Computed values

## monoclinic HfO2 [P21/c], Ti on Hf's site next to a vacancy of O, charge 0, spin 1, on the O site with 3 Hf at a mean 2.08 Å, about C1 symmetry, nucleus: Hf with 6 O at 2.03 to 2.16 Å, 4.08 Å from the atom with the most spin
HSE06 hybrid DFT results
remark: hardly checked against measurements for such a metal; the isotropic part lacks core polarization
isotropic ¹⁷⁷Hf hyperfine coupling a: 39.8 MHz
axial ¹⁷⁷Hf hyperfine coupling b (A∥ = a + 2b): 3.51 MHz

## low-cristobalite SiO2 (101) facet terminated by single silanols at 4.9/nm², Si atom (in C3H8ClOSi; bonded to O, C and Cl, and to O of the surface) of the adsorbed product of the step O-Si(nPr)Cl2* + H2O → O-Si(nPr)Cl(OH)* + HCl (earlier: Si(nPr)Cl3 binds at O-H and loses Cl as HCl), adsorption density 0.61 nm⁻²
PBEsol ΔSCF on r2SCAN+rVV10 geometries results
remark: not checked against measurements; the product may have lower forms
core-level Si 2p3/2 binding-energy shift (relative to Si bonded to C and 3 Cl in gaseous Si(nPr)Cl3): -0.94 eV

## initially bare amorphous InGaZnO4, after replacing 0.9 O per nm² by 2 Cl each, reaction O(surface) + Cl2(g) → 2 Cl(surface) + 1/2 O2(g), 1.16 nm² cell
rev-vdW-DF2//r2SCAN+rVV10 results
remark: not checked against measurements; one patch of a glass that a learned potential made
mean reaction energy (from zero up to this coverage): -1.98 eV

## gas-phase reaction Ti(NMe2)3(OPh) → Ti(NMe2)3 + OPh
a collision-limit estimate on ωB97M(2)//PBE0-D3(BJ) results
remark: not checked against measurements
log10 of an upper bound on the high-pressure rate constant in s⁻¹ (200 °C): -24.3
log10 of an upper bound on the high-pressure rate constant in s⁻¹ (300 °C): -16.6
log10 of an upper bound on the high-pressure rate constant in s⁻¹ (400 °C): -11.2

## hydroxylated α-Al2O3(0001) surface with 15.3 bridging OH groups per nm², C atom (in C6H16HfN2; bonded to 2 H, N and C; C-N 1.45 Å, C-C 1.53 Å) of the adsorbed product of the step O-H* + O-Hf(NEtMe)3* → (O)2Hf(NEtMe)2* + HNEtMe (earlier: Hf(NEtMe)4 binds at O-H and loses NEtMe as HNEtMe), adsorption density 0.73 nm⁻²
PBEsol ΔSCF on r2SCAN+rVV10 geometries results
remark: not checked against measurements; the product may have lower forms
core-level C 1s binding-energy shift (relative to C bonded to 2 H, N and C in gaseous Hf(NEtMe)4): -0.86 eV

## diamond cubic Si [Fd-3m], Au on Si's site next to interstitial F, charge 0, spin 1, about Cs symmetry, nucleus: F with 1 Si at 1.62 Å, part of the defect, 3.01 Å from the atom with the most spin
r2SCAN on HSE06 geometries results
remark: the ground state is unsure; in a test radical the isotropic part was over 25% off the all-electron value
isotropic ¹⁹F hyperfine coupling a: 0.75 MHz
axial ¹⁹F hyperfine coupling b (A∥ = a + 2b): -1.57 MHz

## the aqueous cleavage of the Ge-Ge bond of GeH(GeH3)F-GeH3 (a cluster model of germanium) by OH⁻, 3 further explicit waters, etchant at 1 mol/L, associative path
PBE0-D3(BJ)/SMD//B3LYP-D4 results
remark: this method missed its lab check; ωB97M-V's barriers for Ge and SiGe are far above those from measured etch rates
Gibbs energy barrier at 25 °C (largest rise from the reactants or any minimum reached first): 80.6 kJ/mol
log10 of the Eyring rate per bond in s⁻¹ (25 °C, 1 mol/L of etchant): -1.3

## Ru(0001) (clean surface), reaction [C4H10O3P]H* + Hf(NEtMe)4 → [C4H10O3P]Hf(NEtMe)3* + HNEtMe (Hf(NEtMe)4 = tetrakis(ethylmethylamido)hafnium) at a full inhibitor layer of butylphosphonic acid (bound by BuPO3H2 → PC4H10O3* + ½ H2; 5.7 per nm²), less one molecule per cell,, surface cell area 1.57 nm², p = 10 Pa
transition-state theory on r2SCAN+rVV10 results
remark: not checked against measurements; a chelated product may be lower; a product has no bond to the surface, and might desorb; the reference layer relaxed to a lower form; the separated products may be too high; with estimated vibrations
Arrhenius activation energy of desorption of the gaseous product (250 °C): 0.95 eV
log10 of the prefactor of desorption of the gaseous product in s⁻¹ (250 °C): 16.1
log10 of the rate constant of desorption of the gaseous product in s⁻¹ (250 °C): 7.0